1. amorphous ternary oxide containing gallium and zinc in a mole ratio of 5 to 1, H atom (of a hydroxyl; nearest O at 0.968 and 2.27 Å; its O has Ga at 1.93 Å (which has 5 O), Ga at 2.11 Å (4 O)) at interstitial H (charge -1; as a hydroxyl; nearest metals Ga at 2.4 Å, Ga at 2.6 Å, Zn at 2.7 Å, Ga at 3.0 Å and Ga at 3.2 Å): HSE06 on r2SCAN geometries (remark: such values missed their lab check, which had only other elements; a learned potential made the glass; metals trap two of the electrons; includes a lasting rearrangement of the glass) quadrupole coupling C_Q of ²H 0.293 MHz, field-gradient asymmetry η 0.09
2. amorphous InGaZnO_x (In/Ga/Zn molar ratio 1/4/1), Ga atom (neighbours O at 1.85, 1.89, 1.94 and 2.00 Å; H at 1.63 Å; nearest metal Ga at 3.09 Å; 1.63 Å from the defect) at interstitial H (charge -1; as H on metal; nearest metals Ga at 1.6 Å, Zn at 1.8 Å, Ga at 2.8 Å, Ga at 2.9 Å and Ga at 3.0 Å): r2SCAN ΔSCF (remark: not checked against measurements; a learned potential made the glass; usually not the lowest form at this charge; without the cell's charged background, about 0.2 eV higher per unit of positive charge) core-level Ga 2p binding-energy shift (relative to its element's mean in the defect-free film) -0.91 eV